Q³ α-cristobalite SiO2(101) surface (4.9 SiOH nm⁻²), band of the rock of CH3 bonded to Si (mixed with the antisymmetric Si-C stretch of CH3 bonded to Si; the 2nd highest in wavenumber of 3 such; 2 modes per cell) at the reacting site before the step O-SiMe3* + AlMe3 → O-AlMe2* + SiMe4 (earlier: SiMe3(NMe2) binds at O-H and loses NMe2 as HNMe2), 1.6 nm² cell by DFT (PBEsol) (remark: not checked against measurements; rough, from few k-points) -> IR band intensity per simulation cell (sum over both field directions parallel to the surface) 86 km/mol